{"formula": "Ru2Cu", "sg": "I4/mmm", "xc": "MACE-MPA-0 (machine-learned potential)", "formation energy per atom [eV per atom]": 0.20}
{"formula": "Sn4MgS5", "sg": "R-3m", "xc": "TPSS", "remark": "doubtful: it includes the strain energy of another functional's geometry", "formation energy per atom [eV per atom]": -0.65}